1. aqueous cleavage of the Zn-O bond of Zn(OH)(H2O)2-OZn(OH)(H2O)2 (a cluster model of an oxide of In, Ga, Zn or Sn, such as IGZO or ITO) by water (helped by NH3), 3 further explicit waters, etchant at 1 mol/L, hydrolysis: ωB97M-V/SMD//B3LYP-D4 (remark: this method missed its lab check; the metal has fewer neighbors than in many solids, so may react far more easily than its film; the metal may hold too few waters; ωB97M-V's barriers on metals are below measured ones; forms with a further bridge, which can be much lower, were left out) Gibbs energy of activation at 25 °C taken as the largest increase from the reactants or any preceding minimum on or off the reaction path 64.0 kJ/mol, log10 of the per-bond transition state theory rate in s⁻¹ at 25 °C in 1 M etchant 1.6
2. CFI$_2$ + H⁺ + 2e⁻ channel in the electron ionization of gas-phase CHFI$_2$: ωB97M-V//ωB97X-D3(BJ) thermochemical threshold at 0 K 17.48 eV